Simulation summary

Compound	System	Method	Remark	Result
HCOOH* → HCOO* + H* on W(110)	-	optB88-vdW//rev-vdW-DF2	not checked against measurements	reaction energy for separately adsorbed reactants and products -1.06 eV
reaction HCl* → Cl* + H* on Si-terminated tetragonal MoSi2(112) precovered with 4.8 Si per nm²	simulation cell of 1.24 nm² in the surface plane	r2SCAN+rVV10//rev-vdW-DF2	not checked against measurements; an adsorbed state may be short-lived	reaction energy for separately adsorbed reactants and products -1.77 eV
the reaction Mo(EtCp)2* + O* → Mo(cyclo[C(CH2CH2)CHCHCHCH])(EtCp)* + OH* on Mo(110)	-	optB88-vdW//rev-vdW-DF2	this method puts whole depositions too far uphill	reaction energy for separately adsorbed reactants and products 0.87 eV
amorphous SiO₂ surface with an OH density of 4.1 nm⁻²	reaction O-H* + HfCp2Cl2 → O-Hf(C5H5)Cl2* + CpH (HfCp2Cl2 = dichlorobis(cyclopentadienyl)hafnium), lateral cell area: 1.45 nm²	rev-vdW-DF2//r2SCAN+rVV10	not checked against measurements; includes a surface proton's move; one patch of a glass that a learned potential made; the slab has a lower form	ΔEr for forming the adsorbed products from the non-interacting reactants -0.97 eV; reaction energy between isolated reactants and isolated products -0.67 eV; byproduct desorption energy, E_des 0.30 eV
the reaction NHN* → N2* + H* on Rh(211)	-	rev-vdW-DF2	not checked against measurements	reaction energy for separately adsorbed reactants and products -0.58 eV
decomposition of the IrF adsorbate to Ir and F adatoms on iridium (111)	-	RPBE//rev-vdW-DF2	this method puts whole depositions too far uphill	reaction energy for separately adsorbed reactants and products 1.51 eV
Ti(CH₃)₂* → Ti(CH₃)* + CH₃* on the Si-terminated C49-TiSi₂(021) surface (a < c < b)	-	r2SCAN+rVV10//rev-vdW-DF2	this method puts whole depositions too far uphill; a bond is so stretched that an adsorbate may be little more than its pieces	reaction energy for separately adsorbed reactants and products -0.69 eV
the reaction acac* + CH3OH* → Hacac* + CH3O* on Ru(10-15)	Hacac: acetylacetone (enol), acac: acetylacetonate	optB88-vdW//rev-vdW-DF2	not checked against measurements	reaction energy for separately adsorbed reactants and products -0.21 eV
Cl elimination from adsorbed cyclo[C(CH₂CH₃)(SiCl)CHCHCHCH] to adsorbed cyclo[C(CH₂CH₃)(Si)CHCHCHCH] plus adsorbed Cl on the Si-terminated NiSi₂(111) surface	-	rev-vdW-DF2	not checked against measurements	reaction energy for separately adsorbed reactants and products -0.08 eV
the reaction Al(CH3CH(CH2)CH3)2* → Al(CH3CH(CH2)CH3)* + CH3CH(CH2)CH3* on Al-terminated Al3Ta(110)	-	RPBE//rev-vdW-DF2	this method puts whole depositions too far uphill	reaction energy for separately adsorbed reactants and products -0.09 eV
Ge(100)-(2×1), with one H on each dimer atom	etch step (*Ge)GeF3 + HF(g) → *GeH + GeF4(g) (HF breaking the last Ge-Ge back bond; once the site has reacted with 2 HF), 1.28 nm² cell	HSE06-D3(BJ)//r2SCAN+rVV10	not checked against measurements; may include the relief of strain in an etched pit	ΔE_rxn with reactants and products at infinite separation 0.54 eV; reaction energy from separated reactants to adsorbed products 0.62 eV; energy required to desorb the volatile reaction product -0.08 eV
the reaction cyclo[C(CCH2)CCHCHCH]* → cyclo[C(CCH)CCHCHCH]* + H* on Al/Ni-terminated NiAl(110)	-	optB88-vdW//rev-vdW-DF2	not checked against measurements	reaction energy for separately adsorbed reactants and products 0.37 eV